Computed values

| Compound | Space group | Theory | Volume [Å³/atom] |
|---|---|---|---|
| Ti₃Nb₂Si₃C | P6₃/mcm | DFT-r2SCAN | 14 |